Computed values

| crystal | space group | theory | result |
|---|---|---|---|
| HfTiRh | I4mm | r2SCAN meta-GGA | average QTAIM atomic volume of Hf 17.4 Å3; average QTAIM atomic volume of Ti 11.8 Å3; average QTAIM atomic volume of Rh 21.5 Å3 |
| Zr5Mn4Fe | P4/mmm | r2SCAN meta-GGA | worst-axis ρ_0λ 17.4 ×10⁻¹⁶ Ω m²; transport spin polarisation 12 % |
| Fr2LiCrF6 | P-3m1 | r2SCAN+U | electron effective mass 25.00 m_e |
| Sr2Pt3Zn | P63/mmc | r2SCAN meta-GGA | absorptive part of the interband relative permittivity at 3 eV 13; absorptive part of the interband relative permittivity at 5 eV 6.1 |